## clean Co(0001), reaction HfCl4 → HfCl3* + Cl* at a full inhibitor layer of ethanol (bound by EtOH → C2H5O* + ½ H2; 5.4 per nm²), supercell area of 1.47 nm²
r2SCAN+rVV10 results
remark: not checked against measurements; the inhibitors move aside, over an unknown barrier
reaction energy (from the separated reactants to the adsorbed products): -0.91 eV

## the gas-phase dissociative ionization e⁻ + TiF(NMe2) → TiF + NMe2⁺ + 2 e⁻
ωB97M-V//ωB97X-D3(BJ) results
remark: not checked against measurements; unsure, as CCSD(T) disagrees; a ground state's spin is unsure; the ion is taken intact, though it has a lower isomer
thermochemical threshold energy at 0 K: 12.27 eV

## gas-phase reaction Si3H8 → Si2H6 + SiH2
transition-state theory on r2SCAN-D4//ωB97M-V with Lindemann falloff results
remark: the same calculation in ωB97M-V missed its lab check on main-group rates; the saddle lies below the separated products
log10 of an upper bound on the rate constant in s⁻¹ (300 °C, in 100 Pa of N2): -5.9

## CaF2-type NiSi2
r2SCAN with spin–orbit coupling results
remark: not checked against measurements
product ρλ of resistivity and mean free path (constant mean free path): 13.8 ×10⁻¹⁶ Ω m²